1. SrV2O5 (space group Pmmn): Boltzmann equation in the hybrid HSE06 ratio of coherences' conductivity κ_C to total lattice thermal conductivity at 300 K (Boltzmann equation, HSE06) 4.14 %, mean relative phonon linewidth at 300 K (BTE, HSE06) 1.67 %
2. InSiTe (space group R3̄m): r²SCAN+rVV10 V/N 29.8 Å3/atom
3. Ni2Se (space group Cmcm): r²SCAN theoretical bandgap energy 0.00 eV
4. NaTa₂Se₄ (space group Imm2): r²SCAN mass per unit volume 7.22 g/cm³, formation energy with respect to competing phases 0 meV per atom, cohesive energy per atom 4.93 eV per atom, Fermi-level density of states 0.45 per eV per atom
5. SmNi4P2 (space group P42/mnm): r²SCAN mass per unit volume 8.13 g/cm³, Fermi-level density of states 0.77 per eV per atom
6. Mg₂MnFe₃(101̄2) surface (space group P6₃/mmc): r²SCAN surface energy γ 1.64 J/m²
7. Al₅C₃N (space group P6₃/mmc): HSE06 HSE06 lattice thermal conductivity in the a direction at 300 K from the phonon BTE 18.08 W/m-K, HSE06 phonon thermal conductivity in the b direction at 300 K from Boltzmann transport theory 18.08 W/m-K, BTE-predicted c-direction phonon thermal conductivity κ_ph at 300 K in HSE06 16.31 W/m-K, HSE06 BTE mean free path Λ_50 at 50% thermal conductivity accumulation at 300 K 32.7 nm, orientation-averaged phonon thermal conductivity at 300 K excluding phonon-isotope scattering (BTE with the HSE06 hybrid functional) 17.56 W/m-K, four-phonon scattering fraction for heat-carrying phonons at 300 K (BTE, HSE06) 4.2 %
8. NaLuTe2 (space group R-3m): r²SCAN's bands fitted to HSE06's (with spin-orbit coupling) E_g used (HSE06+SOC) 1.53 eV
9. FeCoP (space group Pnma): r²SCAN E_f -0.43 eV per atom
10. RbSnH (space group P2₁/m): r²SCAN+rVV10 E_f -0.28 eV per atom
11. Dy₂ZrN₃ (space group P3̄m1): r²SCAN electron-phonon resistivity at 300 K along the direction of highest conductivity 17.37 μΩ cm
12. Ba3Sn2O7 (space group I4/mmm): r²SCAN mass per unit volume 6.81 g/cm³, formation energy with respect to competing phases -1 meV per atom, cohesive energy per atom 5.26 eV per atom
13. SrFeN2 (space group P-1): HSE06 theoretical min. direct gap 1.09 eV, theoretical SOC-corrected band gap 1.02 eV
14. InO(OH) (space group Pmn21): AMSET without the carriers' screening of phonons (r²SCAN's bands fitted to HSE06's, with spin-orbit coupling) AMSET-calculated hole mobility μ_h at 600 K 1 cm²/Vs, (S²σ)_max for hole doping (AMSET, T = 600 K) 4.2 μW/(cm K²), thermoelectric power from AMSET for 10¹⁹ holes/cm³ at 600 K 609 μV/K, p-type zT_max at 600 K for an assumed κ_lat 0.24, μ_h (AMSET, 600 K, second-best axis) 1 cm²/Vs, polar optical phonon scattering rate of holes in the pure crystal at 600 K 719.5 per ps
15. carlfriesite (CaTe₃O₈), temperature: 300: Boltzmann equation in PET-MAD, on a structure that the potential relaxed and DFT didn't average phonon thermal conductivity at 300 K from Boltzmann transport with an ML potential 3.90 W/m-K, lattice thermal conductivity along the most conductive direction at 300 K from the Boltzmann transport equation with a machine-learned potential 5.17 W/m-K, phonon thermal conductivity κ_ph in the direction where it is lowest, from the Boltzmann equation with an ML potential at 300 K 2.68 W/m-K, lattice thermal conductivity anisotropy ratio κ_max/κ_min at 300 K (BTE, machine-learned potential) 1.93, average isotopically pure lattice thermal conductivity at 300 K (BTE, machine-learning potential) 3.93 W/m-K, average phonon linewidth-to-frequency ratio at 300 K from the Boltzmann transport equation with a machine-learned interatomic potential 1.75 %
16. BaSn₃S₄ (space group Pm): r²SCAN+rVV10 BTE-calculated LTC along the a axis at 300 K using r2SCAN 1.01 W/m-K, r2SCAN lattice thermal conductivity κ_L in the b direction at 300 K from the phonon Boltzmann equation 1.57 W/m-K, lattice contribution to the c-axis thermal conductivity at 300 K from Boltzmann transport theory at the r2SCAN level 0.91 W/m-K, Λ at κ_cum/κ_L = 0.5 (r2SCAN phonon BTE, 300 K) 11.0 nm, isotope-pure κ_ph at T = 300 K, averaged over directions (BTE, r2SCAN) 1.17 W/m-K, four-phonon contribution to the total scattering rate of heat-carrying phonons at 300 K (BTE, r2SCAN) 16.8 %